Simulation summary

Q: What does PET-OMat-S (machine-learned potential) give for CoNiGeSi in No. 31 (superlattice with 2/2 periodicity)?
A: The formation enthalpy is -0.4 eV atom⁻¹.

Task: estimate the DFT-PBEsol result for MgZnHgTe3 in No. 44.
Answer: V/N 32 Å3/atom

Task: estimate the DFT (LDA) result for InGaPBi in No. 156.
Answer: formation enthalpy 0.0 eV atom⁻¹

Task: estimate the DFT-PBE result for HfFeNi in P-4m2 (2 + 2 superlattice).
Answer: density ρ 11.63 g cm⁻³, avg. NN distance rNN 2.581 Å, cell parameter a 4.895 Å, unit-cell parameter c 6.984 Å, mean bond length at the Ni site for 6-fold coordination 2.461 Å and mean bond length at the Fe site for 6-fold coordination 2.449 Å

Task: estimate the MACE-MPA-0 (machine-learned potential) result for Na4SiGeO6 in No. 8 (superlattice with 1/1 periodicity).
Answer: V/N 14 Å3/atom

Task: estimate the DFT-PBEsol result for BaSrZrTiO6 in Pmm2 (2 + 2 superlattice).
Answer: CBM effective mass 1.86 mₑ

Q: What does PBE+D3(BJ) give for an ultrathin sheet of InSe (indium monoselenide) (two monolayers stacked with a 180° twist, selenium above selenium)?
A: The IP is 5.7 eV.

Q: What does DFT (LDA) give for an ultrathin sheet of ordered InSe0.5S0.5 (remark: doubtful)?
A: The EA is 4.9 eV.

Task: estimate the DFT-r2SCAN result for Bi2FeRuO6 in No. 146 (superlattice with 1/1 periodicity) (remark: doubtful: it includes the strain energy of another functional's geometry).
Answer: formation enthalpy -1.3 eV atom⁻¹

Q: What does PET-OMat-S+D3(BJ) (machine-learned potential) give for CdZn3SeSTe2 in No. 156 (superlattice with 2/2 periodicity)?
A: The formation enthalpy is -0.5 eV atom⁻¹.

Q: What does HSEsol give for an ultrathin sheet of GaS (gallium(II) sulfide) (two monolayers stacked with a 180° twist, sulfur above sulfur)?
A: The calculated direct band gap is 3.259 eV.

Q: What does DFT-PBE give for Co in Fm-3m?
A: The cell parameter a is 3.518 Å, the density ρ is 8.990 g cm⁻³, the avg. NN distance rNN is 2.488 Å and the mean bond length at the Co site for 12-fold coordination is 2.488 Å.
When Co (Fm-3m) is measured, a = 3.544 Å (fcc, high-temperature phase) and the density is 8.8 g/cm³ (fcc, 298 K).